Simulation summary

Task: estimate the PBEsol result for Ti4Nb3MoN4 (space group I4mm) (remark: doubtful: the cell and its end members may not have kept one structure).
Answer: energy of mixing from TiMoN and TiNbN in the P4/nmm structure 63.99 meV/atom